formula; space group; system; method; volume [Å³ per atom]
half-Heusler TiPtGe; F-43m; -; HSE12s; 17
SnCd4S2Te3; R3m; -; MACE-MPA-0 (machine-learned potential); 34
MgSn2S2Se; I4/mmm; -; PET-OMAD-S (machine-learned potential); 23
Ag2Hg2P2Se5S3; P1; -; PET-OMAD-S+D3(BJ) (machine-learned potential); 22
Rh2PdZn3; P4/mmm; -; r2SCAN; 13
SnGe3SeTe3; Pm; -; LDA; 26
PdAuO2; P2/m; -; r2SCAN; 14
CuAu2Pt3; #164; uniaxial [1-100] strain of -1.5%; HSEsol; 15
YSc2; R-3m; -; HISS+SOC; 29
AlSc2Cu3O6; #12; -; PET-MAD-S 1.6 (machine-learned potential); 12
B4PAs2Sb; #25; -; GFN1-xTB (tight binding); 14
TaMg3N3; #63; -; r2SCAN; 13